Computed values

V$_{5}$Cr$_{3}$ [P4/mmm, no. 123]; rSCAN; computed band gap 0.00 eV
Sb$_{4}$Te$_{4}$Se$_{3}$S [P1, no. 1]; GGA-PBEsol; computed band gap 0.00 eV
SrMg$_{6}$Al$_{2}$ [P4/mmm, no. 123]; vdW-DF-cx; computed band gap 0.00 eV
Sr2GeS3 [C2/c]; r²SCAN; computed band gap 2.69 eV